Calculated properties

Calculations on the reaction Si2H6(g) → Si2H5* + H* (dissociative adsorption) at the two atoms of one dimer (bare Ge and bare Ge) on clean silicon (001) surface with a 2×1 reconstruction (surface supercell of 2.36 nm²) with transition-state theory on HSE06-D3(BJ)//r2SCAN+rVV10 (remark: r2SCAN+rVV10 missed its lab check on barriers) yield a log10 of the rate constant of crossing the barrier in s⁻¹ (from the adsorbed state, 800 °C) of 9.3 and a log10 of the rate constant of crossing the barrier in s⁻¹ (from the adsorbed state, 1000 °C) of 9.8.
With transition-state theory on ωB97M-V//r2SCAN+rVV10 with a CCSD(T) cluster correction, we obtain for the reaction N-H* + AlMe2(OiPr) → N-AlMe(OiPr)* + CH4 (first ligand exchange) on α-cristobalite SiO<sub>2</sub>(101) with 4.9 NH<sub>2</sub>/nm² (surface supercell of 1.63 nm²) (remark: r2SCAN+rVV10 missed its lab check on barriers; the surface is metastable, as it has a lower form) a log10 of the rate constant of crossing the barrier in s⁻¹ (from the adsorbed state, 100 °C) of -6.9, a log10 of the rate constant of crossing the barrier in s⁻¹ (from the adsorbed state, 200 °C) of -2.9, a log10 of the rate constant of crossing the barrier in s⁻¹ (from the adsorbed state, 300 °C) of -0.3 and a log10 of the rate constant of crossing the barrier in s⁻¹ (from the adsorbed state, 400 °C) of 1.5.
Calculations on the reaction BH2* → BH* + H* (decomposition of an adsorbed fragment; the group's H moves to a surface Si atom that is three or more bonds from its site, and its B atom bonds to a surface Si atom that is two bonds from its site) at the two atoms of one dimer (Si-BH2 and Si-H) on otherwise bare Si(001)-(2×1) (surface supercell of 2.36 nm²) with transition-state theory on RPBE//r2SCAN+rVV10 (remark: r2SCAN+rVV10 missed its lab check on barriers; a bare dimer is flat rather than buckled in some state; a spin crossing wasn't calculated; a structure isn't fully relaxed; its electronic state is in doubt; the surface rearranged as it relaxed) yield a log10 of the rate constant of crossing the barrier in s⁻¹ (400 °C) of 0.4, a log10 of the rate constant of crossing the barrier in s⁻¹ (600 °C) of 3.4, a log10 of the rate constant of crossing the barrier in s⁻¹ (800 °C) of 5.3 and a log10 of the rate constant of crossing the barrier in s⁻¹ (1000 °C) of 6.6.